amorphous phase of InGaZnO4 (3 K/ps quench), O atom (neighbours Ga at 1.88 Å (which has 4 O), Ga at 1.89 Å (3 O), Ga at 1.92 Å (4 O); 3.01 Å from the defect) at an O vacancy (charge 0; the missing O was bonded to 1 In and 2 Ga; nearest metals Ga at 1.7 Å, In at 1.9 Å, Ga at 2.4 Å, In at 3.3 Å and Ga at 3.4 Å) by DFT (r2SCAN) (remark: such values missed their lab check; a learned potential made the glass) → ¹⁷O quadrupolar coupling constant C_Q 5.14 MHz, asymmetry η_Q of the quadrupole coupling tensor 0.60